First-principles data

* MoOBr3 adsorbed on Mo(111): rev-vdW-DF2 (remark: some starts fell apart, so it may be short-lived) shortest molybdenum-molybdenum bond from adsorbate to surface 2.42 Å, shortest adsorbate-to-substrate Br–Mo bond distance 2.57 Å, shortest adsorbate-to-substrate O–Mo bond distance 2.04 Å, max. Mo-Br bond length (adsorbate) 2.84 Å, Mo-O bond length of the adsorbed species 2.02 Å
* ceria (CeO<sub>2</sub>) in Fm-3m, no. 225, interstitial magnesium (Mg<sub>i</sub>): r2SCAN with HSE06 band edges (remark: a lower state may be missing; a further charge may be stable) max. stable charge state q 2 e, lowest value of q among the stable charge states 0.00 e
* a-In–Ga–Zn–O with cation ratio In:Ga:Zn = 1:4:1, Ga atom (bonded to 5 O; 2.39 Å from the defect) at an O vacancy holding one H (charge -1; as H on metal; the missing O was bonded to 3 Ga; nearest metals Ga at 1.8 Å, Ga at 2.2 Å, Ga at 2.4 Å, Ga at 2.8 Å and Zn at 3.2 Å): HSE06 on r2SCAN geometries (remark: such values missed their lab check; a learned potential made the glass; it may ionize in a larger cell; metals trap two of the electrons, and in HSE06 such forms are almost never as stable as charge +1) ⁷¹Ga C_Q 20.3 MHz
* hcp Ru: r2SCAN meta-GGA (remark: not checked against measurements) Ru s-orbital share of the PDOS at E<sub>F</sub> 4 %, Ru p-state weight in the summed PDOS at E<sub>F</sub> 3 %, Ru d-orbital share of the PDOS at E<sub>F</sub> 93 %
* diamond cubic Si, interstitial germanium (Ge<sub>i</sub>), net magnetization 1 μB (q = +1), 0 μB (q = 0), metastable geometry for q = 0: HSE06 hybrid DFT (remark: one charge is never the lowest (negative U); from an extrapolated curve; such values missed their lab check) reorganization energy in charge state 0, from the optimized geometry of charge state +1 0.19 eV, Huang-Rhys parameter for charge state 0, from the relaxed geometry of charge state +1 21
* polar orthorhombic (Pca21) Hf0.5Zr0.5O2 with Sb on 6.25% of the cation sites and compensating vacancies on 1.56% of the O sites, stress-free, one quasi-random Hf15Zr15Sb2O63 cell, uniform polarization reversal with the polar and spacer layers swapping roles: r2SCAN+rVV10 (remark: another path to the same state is lower) average volume per cation in the transition-state structure 36.34 Å^3, computed band gap (at the transition state) 2.46 eV
* low quartz (SiO<sub>2</sub>), interstitial silver (Ag<sub>i</sub>): DD-RSH-CAM (remark: a lower state may be missing; less sure for a partly filled d or f shell; the carriers may be the host's own; a charge may not be stable; the host's gap may be too wide; this method missed its lab check) E(2+/+) - E<sub>VBM</sub> 1.87 eV, E<sub>CBM</sub> - E(2+/+) 9.06 eV
* reaction of HF with SiH<sub>2</sub>(OH)(SbH<sub>2</sub>) in water to give SiH<sub>2</sub>F(OH) and SbH<sub>3</sub>, undissociated solutes at 1 mol L⁻¹ in pure water, no explicit solvent molecules: LC-ωPBE-D3(BJ)/SMD//B3LYP-D4 (remark: checked against only a few measurements; the continuum hydrates HF too weakly) reaction Gibbs energy Δ<sub>r</sub>G at 25 °C -110.1 kJ/mol
* B2 NiAl, cadmium-on-aluminum substitution (Cd<sub>Al</sub>): RPBE (remark: not checked against measurements) Ω<sub>rel</sub> 7.1 Å^3, strain derivative of the formation energy under tensile biaxial strain in the (001) plane -46 meV/%, slope of defect formation energy vs. axial tensile strain, uniaxial stress in the [100] direction -14 meV/%
* Al substituting for Ir at the metastable form of the coincidence interface of IrAl(110) with O-terminated α-quartz SiO2(0001), 1.27 nm² per antisite atom, 10:6 surface unit cells, rotation angle 0°, misfit strains of 1.4% and -0.6% taken up by SiO<sub>2</sub>: r2SCAN meta-GGA (remark: not checked against measurements; an idealized interface, with no sites tried inside the SiO2; the partner has distorted; the clean interface may be only metastable; the host has moments that may be an artifact) E<sub>seg</sub>,min (from a substitutional site in bulk IrAl, negative if bound) -5.53 eV
* gas-phase dissociative electron attachment e⁻ + Ti(NEt2) → Ti⁻ + NEt2: PBE0-D3(BJ)//ωB97X-D3(BJ) (remark: not checked against measurements; a ground state's spin is unsure) thermochemical threshold E<sub>th</sub>(0 K) 2.70 eV
* AlH(N(CH3)3) adsorbed on Al-terminated θ-CuAl2(001): RPBE//rev-vdW-DF2 (remark: the same calculation in rev-vdW-DF2 missed its lab check) reaction energy to form it from solid aluminum and gaseous CH<sub>4</sub>, NH<sub>3</sub> and H<sub>2</sub> 2.83 eV